| Crystal | Space group | System | Method | Remark | Result |
|---|---|---|---|---|---|
| surface reaction SiH4_ad → SiH3_ad + H_ad on Si-terminated MoSi2(112) (tetragonal phase) in the presence of 4.8 coadsorbed Cl per nm² | - | 1.24 nm² cell | r2SCAN+rVV10//rev-vdW-DF2 | the same calculation in rev-vdW-DF2 missed its lab check on clean surfaces' barriers; the surface itself rearranges; the layer rearranges into a higher form than its reference, and a lower one may exist; the saddle has no imaginary mode on a rigid slab | reverse activation barrier from the separately adsorbed products 0.58 eV |
| Cu diffusion along the Σ3 (112)[1-10] symmetric tilt grain boundary in fcc Ir | - | - | DFT-PBEsol | the same calculation in r2SCAN missed its lab check; may depend on the cell's width | minimum activation energy over directions, referenced to bulk diffusion -0.98 eV; activation energy in the easiest direction minus the bulk value, plus the segregation energy -1.18 eV |
| β-silicon nitride | - | Re dopant on a Si site, charge +2, spin 1/2, about Cs symmetry, nucleus: Si with 4 N at 1.70 to 1.78 Å, 3.03 Å from the atom with the most spin, mean of 2 alike | DD-PBE0 on HSE06 geometries | - | spin density integrated over the atom's Voronoi cell 0.010 electrons |
| wurtzite ZnO with Ca replacing Zn at the 180° domain wall on (21-30) | - | an IDB* with a kink every 2½ cells, whose step moves those kinks, charge 0, one defect per 89 Å² of wall | r2SCAN on r2SCAN+rVV10 geometries | not checked against measurements | energy barrier for the domain wall to step through the defect in the easier direction 0.367 eV; energy barrier for the domain wall to step through the defect in the harder direction 0.373 eV; highest overall energy barrier for domain-wall motion past the defect in the easier direction 0.601 eV; overall energy barrier for the domain wall to pass the defect, harder direction 0.644 eV; energy barrier for moving the defect-free domain wall over the same wall area 0.486 eV |
| amorphous InZnO_x (In/Zn = 1/1) | - | In atom (bonded to 5 O; 3.19 Å from the defect) at interstitial H (charge -1; as a hydroxyl; nearest metals In at 2.2 Å, Zn at 2.3 Å, Zn at 2.3 Å, Zn at 2.5 Å and Zn at 2.8 Å) | DFT (r2SCAN) | not checked against measurements; a learned potential made the glass; it may ionize in a larger cell; metals trap two of the electrons, and in HSE06 such forms are almost never as stable as charge +1; without the cell's charged background, about 0.2 eV higher per unit of positive charge; with the core hole its sign may differ | initial-state In 1s core-level binding energy shift relative to the In average in the defect-free film 0.09 eV; In 1s binding energy shift in the initial-state approximation, relative to the same atom without the defect 0.01 eV |
| tetragonal BaTiO3 | P4mm | Ce on Ba's site, with the pure elements as reservoirs | rev-vdW-DF2 with HSE06 band edges | the perfect host is probably unstable at 0 K; not checked against measurements | midgap formation energy -2.17 eV; thermodynamically stable charge state at E_F = E_VBM + E_g/2 2 e |
| short-circuited TiN(111)/wz-AlN(0001)/TiN(111) heterostructure with each electrode terminated by its Ti plane | - | 8 cation planes thick, rock-salt TiN strained to fit the film, abrupt single-domain model, with 1 N added for each outermost cation at its top interface, polarized away from the top interface, planes counted from the interface that the polarization points away from | r2SCAN+rVV10 | not checked against measurements; an electrode reconstructed | layer-resolved out-of-plane cation–anion polar shift (cation layer 1) 0.56 Å; layer-resolved out-of-plane cation–anion polar shift (cation layer 2) 0.56 Å; layer-resolved out-of-plane cation–anion polar shift (cation layer 3) 0.57 Å; layer-resolved out-of-plane cation–anion polar shift (cation layer 4) 0.57 Å; layer-resolved out-of-plane cation–anion polar shift (cation layer 5) 0.57 Å; layer-resolved out-of-plane cation–anion polar shift (cation layer 6) 0.57 Å |
| Σ3 (111)[1-10] symmetric tilt grain-boundary diffusion of the substitutional S–vacancy pair, vacancy on Ru sites, in CsCl-type RuAl | - | - | RPBE | not checked against measurements; the defect's lowest form includes an antisite, and might come apart | defect segregation energy with respect to bulk RuAl (negative = bound) -1.40 eV |
| the reactant complex of the gas-phase oxidative addition MoI4 + CH3OH → MoH(CH3O)I4 | - | triplet | PW6B95-D3(BJ)//ωB97X-D3(BJ) | not checked against measurements | 298 K enthalpy referenced to the isolated reactants -55.0 kJ/mol |
| gallium antimonide | F-43m, #216 | O_Sb at the Ga core of the 30° Shockley partial dislocation, Burgers vector 1/6⟨112⟩, line along ⟨110⟩, glide plane (111), core structure: glide set, with its core atoms paired along the line, one defect per 17.3 Å of line | DFT (r2SCAN) | - | distance between O and its closest neighboring atom at the core, charge +1 1.94 Å; Loewdin partial charge of the oxygen atom at the dislocation core, for overall defect charge +1 -0.68 e; core-centre distance of the minimum-energy site, charge +1 3.1 Å; excess Voronoi cell volume in the defect-free core at its preferred segregation site (charge state +1) 0.5 % |
| Al on Si's site with added H near the interface of SiO2 on the polar faces of 4H-SiC | - | 5.9 Å into the 4H-SiC from interface 1, the Si face, (0001), of 4H-SiC against SiO2 | DFT (r2SCAN) | one site in one model; this method missed its lab check | C–H interatomic distance, q = 0 1.093 Å; harmonic C-H stretch wavenumber, charge state 0 2996 cm⁻¹; C-H stretching-mode wavenumber including anharmonicity, charge state 0 2844 cm⁻¹; harmonic ν(C-D) at q = 0 2200 cm⁻¹; anharmonic C-D stretch wavenumber at charge state 0 2118 cm⁻¹ |
| T-phase (P42/nmc) ZrO2 (101) film with 6 layers of metal ions and vacuum on both sides | - | indexed on a 3.6 × 3.6 × 5.2 Å cell, bare, doped with 1 Be for Zr and 1 O vacancy per 45 Å² cell, dopants in the outermost cation layer | r2SCAN+rVV10 | not checked against measurements; the k-mesh can miss a band edge | E_vac − E_VBM at the surface closest to the dopants 6.51 eV; energy from the valence band maximum to the vacuum level at the far face 6.60 eV; electron affinity of the surface near the dopants 2.80 eV; electron affinity (E_vac − E_C), far face 2.89 eV; calculated band gap (counting any surface states) 3.72 eV |
| zinc-blende InP | F-43m | Os on In's site, net spin 0 μB at charge +1 and 1 μB at charge 0 | DD-r2SCAN | - | total mass-weighted distortion ΔQ (+1/0) 2.36 amu^½ Å; largest single-atom relaxation between charge states +1 and 0 0.11 Å |
| bare (1-102) surface of α-Al2O3 | - | etch step *OH + *OH → *O + H2O(g) (H2O forming from OH and a neighbouring OH; once the site has reacted with 2 HF), 1.22 nm² cell | HSE06-D3(BJ)//r2SCAN+rVV10 | the initial surface may have a lower form | calculated electronic gap of the starting thin slab model, counting surface states 5.72 eV; slab valence band maximum (VBM) including surface states, relative to vacuum, before reaction -7.87 eV; E_LUMO (slab, before reaction, vs. vacuum) -2.16 eV |
| Ti(CH3CH(CH3)O)4* on Ti5Si3(0001) (Si/Ti-terminated) | - | - | detailed balance with unit sticking on rev-vdW-DF2 | this method missed its lab check on binding energies | log10 k_des(200 °C) in s⁻¹ -16.3; log10 k_des(300 °C) in s⁻¹ -9.5; log10 k_des(400 °C) in s⁻¹ -4.8 |
| Be-doped polar orthorhombic Hf0.5Zr0.5O2 (Pca2₁) with Be on 3.12% of cation sites and charge-compensating vacancies on 1.56% of O sites | - | (001) film at +2% biaxial strain, one quasi-random Zr16Hf15BeO63 cell, lowest unconstrained path found for polarization reversal in 32 formula units | r2SCAN+rVV10 | - | V‡ per cation site 34.65 Å³; calculated band gap (at the transition state) 4.32 eV |
| gas-phase conversion of ScBr3 to Sc(PH2)Br2 via protonolysis by PH3 with release of HBr | - | - | ωB97X-D3(BJ) | - | distance between the Sc and Br atoms of the reacting bond in the first reactant 2.41 Å; BO_Mayer(Sc–Br) of the reacting bond in reactant 1 1.12; first reactant's Hirshfeld charge on scandium 0.59 e; H–P bond length (reacting bond, second reactant) 1.42 Å; MBO(H–P) for the reacting bond in the second reactant 0.98 |
| bilayer of α-In2Se3-type Ga2Te3 (fourfold side up) on α-In2Se3-type Ga2Te3 (fourfold side down) in AbBcA CaBbC stacking | - | sites lettered from the bottom, anions in capitals | DFT (LDA) | not checked against measurements; rough, as the gap is nearly or fully closed; a layer's own planes slip at some shifts, so it may keep its form only by symmetry | interlayer gap Δz between the interfacial atomic planes 3.026 Å; in-plane rigid-layer mode frequency 13.2 cm⁻¹; layer-breathing phonon frequency with the layers treated as rigid 23.8 cm⁻¹ |
| acetic-acid-mediated cleavage of the Si-N bond of Si(OH)3-N(SiH3)2 in water (cluster model of silicon nitride) | - | 3 further explicit waters, etchant at 1 mol/L, associative path | ωB97M-V/SMD//B3LYP-D4 | this method missed its lab check | ΔE_elec of the reactant complex vs. separated reactants -49.0 kJ/mol; electronic energy ΔE of the first TS (formation of the silicon-oxygen bond) with the isolated reactants as zero 18.1 kJ/mol; electronic energy of INT (adduct) relative to infinitely separated reactants -31.4 kJ/mol; relative electronic energy of TS2 (Si-N scission, separated reactants as zero) -19.6 kJ/mol; product complex (PC) electronic energy relative to infinitely separated reactants -50.7 kJ/mol |
| missing O atom near the interface of amorphous La2O3 with amorphous SiO2 | - | 6.0 Å into the amorphous SiO2 from interface 1, at a site bonded to 2 Si | HISS | one site in one model; one charge is only metastable; the same calculation in HSE06 missed its lab check | defect level (0/-1) above E_V of a-La2O3 6.92 eV; defect level (0/-2) above E_V of a-La2O3 5.95 eV |
| V2AlC | P63/mmc | Sn on C's site | DFT (r2SCAN) | - | local magnetic moment on Sn 0 Bohr magnetons; defect relaxation volume 27.2 Å³; closest Sn-V contact 2.36 Å; closest Sn-Al contact 3.01 Å; closest Sn-C contact 3.05 Å |
| 3C-silicon carbide | F-43m, #216 | B–Al complex (B_Si–Al_Si), in its lowest form at each charge | DD-r2SCAN | not checked against measurements | Ω_rel at q = 0 -1.1 Å³; biaxial strain coefficient of the defect formation energy ((001) plane, tensile positive), lowest value over all orientations, charge state 0 1 meV/%; biaxial strain coefficient of the defect formation energy ((001) plane, tensile positive), highest value over all orientations, charge state 0 63 meV/%; lowest slope of formation energy vs. tensile strain among defect orientations, uniaxial stress along [110], charge 0 -7 meV/%; dE_f/dε for uniaxial stress ∥ [110] (ε > 0 in tension, q = 0, max. over orientations) 58 meV/% |
| molybdenum mononitride | Pnma, #62 | In dopant on a N site | DFT (r2SCAN) | - | Bader charge on In -0.13 e; local magnetic moment on In 0 Bohr magnetons; defect relaxation volume 17.9 Å³; closest In-Mo contact 2.45 Å; closest In-N contact 2.82 Å |
| monoclinic ZrO2 | P21/c | F on O's site next to Hf on Zr's site, charge 0, spin 1/2, on the O site with 3 Zr at a mean 2.09 Å, about C1 symmetry, nucleus: O with 4 Zr at 2.14 to 2.28 Å, 2.21 Å from the atom with the most spin | PBEsol on HSE06 geometries | - | isotropic part of the ¹⁷O hyperfine tensor 2.04 MHz; electron–nuclear dipolar coupling constant T for ¹⁷O (A∥ = A_iso + 2T) -4.94 MHz; ¹⁷O quadrupole coupling constant -0.50 MHz; spin density integrated over the atom's Voronoi cell 0.060 electrons |